First-principles data

Task: estimate the r²SCAN+rVV10 result for a 5-atom Rh cluster on the β-Si3N4(10-10) surface with NH2 and NH groups at 4.5 and 4.5 per nm², respectively (lowest-energy structure found, unreacted with the surface) (remark: this method missed its lab check; may include a change of the surface itself; an atom lies within the surface).
Answer: energy per atom relative to the bulk metal 2.34 eV, binding energy per atom against free atoms (positive if bound) 3.45 eV and energy to split into adsorbed clusters of 3 and 2 atoms 3.61 eV

Task: estimate the r²SCAN-D4/SMD//B3LYP-D4 result for Cl⁻-mediated splitting of Al(OH)2(H2O)-OAl(OH)2(H2O) (Al2O3 model cluster) at its Al–O bond under aqueous conditions (3 additional explicit waters, etchant concentration 1 mol/L, via initial coordination of the entering group to the metal) (remark: this method missed its lab check; includes the metal's uptake of water; the metal may hold too few waters; forms with a further bridge, which can be much lower, were left out).
Answer: Gibbs energy of the reactant complex relative to the separated reactants (25 °C) -18.5 kJ/mol, Gibbs energy of the first transition state relative to the separated reactants (Al-Cl forms, 25 °C) 1.4 kJ/mol, Gibbs energy of the intermediate relative to the separated reactants (with the bond whole and a new group other than water on the metal, 25 °C) -3.1 kJ/mol, Gibbs energy of the second transition state relative to the separated reactants (Al-O breaks, 25 °C) 27.1 kJ/mol and Gibbs energy of the product complex relative to the separated reactants (25 °C) 8.6 kJ/mol

Task: estimate the DLPNO-CCSD(T)/CBS//B3LYP-D4 plus ωB97M-V/SMD solvation result for the wet-etch step in which aqueous HF2⁻ breaks the Si-O bond of the SiO2 cluster model Si(OSiH3)2(OH)-OH (3 added explicit waters, c(etchant) = 1 mol/L, along the associative path) (remark: this method missed its lab check; the change with temperature is unreliable).
Answer: log10 of the Eyring rate per bond in s⁻¹ (80 °C, 1 mol/L of etchant) 2.7

Task: estimate the HSE06 + Boltzmann transport with a constant mean free path result for pyrite-type silicon diphosphide (DFT-r2SCAN optimised crystal structure) (remark: the same calculation in r2SCAN missed its lab check; the mean Hall coefficient's sign depends on the scattering that is assumed).
Answer: ordinary weak-field Hall coefficient at 295 K (negative if electron-like) 17.8 ×10⁻¹⁰ m³/C

Task: estimate the r2SCAN meta-GGA result for Ti substituting for Al at the Σ5 (210)[001] symmetric tilt grain boundary in L1_2-Al3Sc (1 solute atom per 1.12 nm²) (remark: not checked against measurements).
Answer: segregation energy from a substitutional site in bulk Al3Sc (negative if bound) (most stable site) -0.51 eV

Q: What does ωB97M-V/SMD//B3LYP-D4 give for Ge–Te bond cleavage in GeH2(OH)-TeGeH3 (a cluster model of GeTe) by HBr in aqueous solution (direct reaction with 1 M pre-associated etchant without forming an adduct, 3 extra explicit solvent waters) (remark: this method missed its lab check)?
A: The electronic energy of the reactant complex relative to the separated reactants is -46.0 kJ/mol and the electronic energy of the product complex relative to the separated reactants is -2.5 kJ/mol.

Q: What does r2SCAN meta-GGA give for cadmium on a gallium site at a coherent twin boundary (CTB) on (111) in GaSb (gallium antimonide) in F-43m (rotational twin, defect charge q = -1)?
A: The Bader charge of Cd (on the site nearest the fault plane) is 0.30 e, the distance from Cd to its nearest atom (on the site nearest the fault plane) is 2.754 Å, the Bader charge of Cd (far from the fault) is 0.29 e and the distance from Cd to its nearest atom (far from the fault) is 2.751 Å.

Task: estimate the CCSD(T)//PBE0-D3(BJ) result for the gas-phase reaction [SrEt2]2 → 2 SrEt2 (remark: not checked against measurements).
Answer: dissociation enthalpy at 298 K 254.7 kJ/mol

Q: What does r²SCAN-D4//PBE0-D3(BJ) give for the gas-phase reaction Cr(dmp)3 → Cr(dmp)2 + dmp (dmp: 3-dimethylaminopropyl) (remark: not checked against measurements)?
A: The bond dissociation enthalpy at 298 K is 166.1 kJ/mol.

Q: What does r²SCAN-D4//ωB97X-D3(BJ) give for the gas-phase dissociation BMe2Et → BMeEt + CH3 (remark: not checked against measurements)?
A: The bond dissociation energy at 0 K is 4.06 eV.

Q: What does r2SCAN meta-GGA give for an O atom (bonded to 1 In, 2 Ga and 1 Zn; 3.71 Å from the defect) at interstitial H (charge -1; as a hydroxyl; nearest metals In at 2.6 Å, In at 2.7 Å, In at 2.9 Å, Ga at 3.1 Å and In at 3.3 Å) in low-density a-InGaZnO4 model with ρ = 5.53 g·cm⁻³ (remark: such values missed their lab check; a learned potential made the glass; metals trap two of the electrons, and in HSE06 such forms are almost never as stable as charge +1)?
A: The quadrupole coupling C_Q of ¹⁷O is -3.03 MHz and the field-gradient asymmetry η is 0.42.

Q: What does RPBE//rev-vdW-DF2 give for Al(CH3)2 on Ru(10-15) (remark: the same calculation in rev-vdW-DF2 missed its lab check; some starts fell apart, so it may be short-lived)?
A: The formation energy (against Al(s), CH4(g) and H2(g)) is -0.32 eV.

Task: estimate the r2SCAN meta-GGA result for an Au substitutional on Al in CuAu-ordered GaAlAs2 in P-4m2 (alloy with an ordered atomic arrangement).
Answer: distance from the Au atom to its nearest neighbour, As (charge 0) 2.49 Å, displacement of the Au atom from the lattice site (charge 0) 0.10 Å, distance from the Au atom to its nearest neighbour, As (charge -1) 2.50 Å, displacement of the Au atom from the lattice site (charge -1) 0.05 Å, distance from the Au atom to its nearest neighbour, As (charge -2) 2.50 Å and displacement of the Au atom from the lattice site (charge -2) 0.03 Å

Q: What does ωB97M-V//ωB97X-D3(BJ) give for the gas-phase dissociative ionization e⁻ + GaMe2Br → GaMeBr + CH3⁺ + 2 e⁻ (remark: not checked against measurements)?
A: The thermochemical threshold energy at 0 K is 12.91 eV.

Task: estimate the HSE06+rVV10 on r²SCAN+rVV10 geometries result for a single Rh adatom on suspended graphene with a tetravacancy made by removing one C atom and its three neighbours, each of its 6 edge atoms terminated by one H (remark: the same calculation in r2SCAN+rVV10 missed its lab check).
Answer: energy relative to the free atom (at the transition state for passing through) -2.17 eV and energy relative to an adatom on the pristine sheet (at the transition state for passing through) -0.90 eV

Task: estimate the HSE06 hybrid DFT result for a vacancy of Al next to a vacancy of N in wurtzite AlN in P63mc (charge -1, spin 1/2, about Cs symmetry, nucleus: N with 4 Al at 1.85 to 1.91 Å, 1.85 Å from the atom with the most spin, mean of 2 alike, the lower in isotropic coupling's size of 2 such).
Answer: isotropic ¹⁴N hyperfine coupling a 5.28 MHz, axial ¹⁴N hyperfine coupling b (A∥ = a + 2b) 1.35 MHz, quadrupole coupling eQVzz/h of ¹⁴N 0.50 MHz, field-gradient asymmetry η 0.26, net spin on the atom (in its Voronoi cell) 0.025 electrons and net s spin on the atom (in its PAW sphere) 0.002 electrons

Q: What does HSE06 hybrid DFT give for amorphous indium gallium oxide (In:Ga = 3:1 in atomic ratio) with interstitial oxygen (site relaxing to a peroxide at q = 0, first O: d(O–In) = 2.11, 2.13 Å, second O: d(O–In) = 2.12 Å, d(O–Ga) = 2.14 Å) (remark: a learned potential made the glass; not checked against measurements, and a related check on crystals missed; a single hole may be bound too weakly; one site in one model; includes a lasting rearrangement of the glass)?
A: The effective correlation energy U is -1.09 eV.

Q: What does HSE06+rVV10 on r²SCAN+rVV10 geometries give for one Pt atom on free-standing pristine monolayer 1H-MoS2, at 4% biaxial tension (remark: the same calculation in r2SCAN+rVV10 missed its lab check)?
A: The binding energy (at its deepest site, against the free atom, positive if bound) is 3.16 eV and the energy relative to the free atom (at the transition state for passing through) is -1.39 eV.

Task: estimate the DD-RSH-CAM result for a Sb substitutional on Al in YAG (YAG) (Wyckoff 16a site, 6-fold coordinated by O, mean neighbour distance 1.92 Å) (remark: the host's gap may be too wide).
Answer: transition level above valence band (+2/0) 5.57 eV and transition level below conduction band (+2/0) 2.52 eV

Task: estimate the PBEsol on HSE06 geometries result for an O vacancy (charge 0; 0.5 Å into the amorphous Al2O3 from the interface; nearest its centre are Al at 1.6 Å, Hf at 1.8 Å and O at 2.2 Å) in a stack of amorphous HfO2 on amorphous Al2O3 (remark: atoms' shifts narrowly missed their lab check; one small model of the interface).
Answer: initial-state Al 2p binding-energy shift caused by the defect (one atom 1.6 Å from the defect's centre) -0.58 eV, initial-state Hf 4f binding-energy shift caused by the defect (one atom 1.8 Å from the defect's centre) -0.17 eV, initial-state O 1s binding-energy shift caused by the defect (one atom 2.2 Å from the defect's centre) 0.01 eV, initial-state Al 2p binding-energy shift caused by the defect (one atom 2.4 Å from the defect's centre) -0.42 eV, initial-state O 1s binding-energy shift caused by the defect (one atom 2.7 Å from the defect's centre, the lower in value of 2 sorts there) -0.11 eV and initial-state O 1s binding-energy shift caused by the defect (one atom 2.7 Å from the defect's centre, the higher in value of 2 sorts there) 0.18 eV

Q: What does ωB97M-V//ωB97X-D3(BJ) give for the gas-phase dissociative ionization e⁻ + RuCp(CO) → RuCp⁺ + CO + 2 e⁻ (remark: not checked against measurements)?
A: The thermochemical threshold energy at 0 K is 7.88 eV.

Q: What does HSE06 hybrid DFT give for manganese-doped tetragonal Hf0.5Zr0.5O2 (space group P42/nmc) with Mn on 6.25% of its cation sites and compensating vacancies on 3.12% of its O sites (fully relaxed Hf15Zr15Mn2O62 supercell, one special quasi-random structure) (remark: not checked against measurements)?
A: The shortest edge of the pseudocubic cell is 5.076 Å, the middle edge of the pseudocubic cell is 5.078 Å and the longest edge of the pseudocubic cell is 5.164 Å.

Q: What does B3LYP-D4/C-PCM give for the transition state in the aqueous oxidation of the Si-Si bond of SiH3-SiH3 (a cluster model of silicon) by peracetic acid with HF (3 further explicit waters, etchant at 1 mol/L, its parts already together, one-step oxidation; at this point: 2 Si-O bonds form, Si-Si breaks, O-O breaks and 4 H transfers)?
A: The Si-Si distance (bond to the leaving group) is 2.428 Å, the magnitude of the imaginary frequency is 515 cm-1, the Si-O distance (forming bond) is 1.861 Å and the angle between the forming bond and the bond to the leaving group is 74 degrees.

Q: What does rev-vdW-DF2 with spin-orbit coupling give for a 5-layer stack of BN in Ab Bc Ca Ab Bc stacking (site letters run upward through the stack, cations lowercase and anions uppercase) (remark: not checked against measurements)?
A: The conduction band minimum relative to the vacuum above (at M) is -1.604 eV, the share of the conduction band minimum on layer 1 from the bottom is 1 %, the share of the conduction band minimum on layer 2 from the bottom is 6 %, the share of the conduction band minimum on layer 3 from the bottom is 21 %, the share of the conduction band minimum on layer 4 from the bottom is 39 % and the share of the conduction band minimum on layer 5 from the bottom is 33 %.